DFT results

crystal	symmetry	case	functional	remark	result
NiAs-type ScTe	-	-	HSE12s	doubtful	average band velocity magnitude at E$_{F}$ 4.889 10⁵ m/s
Ta$_{3}$Si$_{5}$Ge	#5	-	PBEsol	-	Θ$_{D}$ (elastic) 525.4 K
FeGa6Ge2	P-62m	-	HSE06	-	wavenumber of the lowest-lying optical phonon at the Brillouin zone centre (negative if imaginary) 54.12 cm^-1
intermetallic Ba$_{6}$MgCu	#139	-	r²SCAN+SOC	-	formation energy 0.05 eV/atom
Mg$_{2}$HgZnSeTe$_{3}$	#6	-	PBEsol	-	energy relative to the ordered Pmm2 structure -21.98 meV atom⁻¹
scandium palladium silicide (Sc$_{2}$PdSi$_{2}$)	#12	under uniaxial strain of +2.4% in the [001] direction, other dimensions fixed	r2SCAN	-	strain energy 6.006 meV atom⁻¹; tension-positive uniaxial stress 4.532 GPa
AgAu5In4Sb4	P-1	at 1.5 GPa	LDA	-	calculated band gap 0.00 eV
CdGa$_{4}$Sb$_{4}$S	#160	ε_[11$\bar{2}$0] = +1.6%, uniaxial	HSE06	-	average transverse strain -0.368 %
HfMnCoRh	F-43m	-0.5% uniaxial strain along [001]	PBEsol	-	mean atomic volume 14.4 Å3/atom
Hf4ScGaN2	P-6m2	-	HSE06	-	electronic density of states near the Fermi level (within about 0.2 eV) 0.316 states/eV per atom
intermetallic Mg$_{2}$Pd$_{5}$Ag$_{3}$Au$_{2}$	#8	at 2.5 GPa	r2SCAN	-	calculated band gap 0.00 eV
intermetallic Au$_{2}$Al$_{3}$Zn	#224	-	HSE12s	-	calculated band gap 0.00 eV